In [Fm-3m], (111) surface, ending in In over In
functional: DFT-r2SCAN
work function Φ: 3.91 eV
expt.: In (tetragonal, I4/mmm): work function 4.12 eV

(021) Hf3Fe2Si3 surface [Cmcm, #63], HfFe termination above Si
functional: DFT-r2SCAN
work function Φ: 3.90 eV

(001) Ba2AgSi3 surface [Fddd, #70], a half layer of Ba termination above AgSi3
functional: DFT-r2SCAN
work function Φ: 1.69 eV

(0001) SrAl2Ge2 surface [P-3m1, #164], Al termination above Ge
functional: DFT-r2SCAN
work function Φ: 4.31 eV

(0001) 6H-perovskite Ba3YIr2O9 surface, a half layer of Y termination above BaO3
functional: DFT-r2SCAN
work function Φ: 1.82 eV

(101) Sr5In3 surface [I4/mcm, #140], Sr termination above Sr and In
functional: DFT-r2SCAN
work function Φ: 2.46 eV

(0001) Y7Rh3 surface [P6_3mc, #186], a half layer of Y termination above 3 Rh
functional: DFT-r2SCAN
work function Φ: 3.08 eV

(10-11) Mg3Ir surface [P6_3cm, #185], MgIr termination above 2 Mg
functional: DFT-r2SCAN
work function Φ: 3.74 eV